Computed values

ωB97X-D3(BJ) run on gaseous Re(OMe), name: methoxorhenium finished: rhenium–oxygen distance = 1.859 Å